First-principles data

Calculations on Cd$_{2}$HgSe$_{3}$ [Cc] (+1.5% biaxial strain in the (001) plane) with MACE-MPA-0 (machine-learned potential) yield an energy relative to the unstrained cell of 2.948 meV/atom and a mean in-plane stress, positive in tension of 1.024 GPa.